| Compound | Symmetry | System | Functional | Remark | Lowest principal value of the saddle's elastic dipole less the ground state's orientation average (positive if it expands the crystal) [eV] | Middle principal value of the saddle's elastic dipole less the ground state's orientation average (positive if it expands the crystal) [eV] | Highest principal value of the saddle's elastic dipole less the ground state's orientation average (positive if it expands the crystal) [eV] |
|---|---|---|---|---|---|---|---|
| 4H-carborundum | - | vacancy-mediated O diffusion on the C sublattice, path: the lowest for long-range travel within one plane, charge 0 | PBEsol | a rival form or path lies close; not checked against measurements | -12.1 | 6.3 | 15.1 |
| HfO2 (hafnium(IV) oxide) | #29 | H_{i} diffusion, path: the lowest for long-range travel along one line, charge +1 | DD-r2SCAN | a rival form or path lies close; not checked against measurements | -2.0 | -1.7 | 5.5 |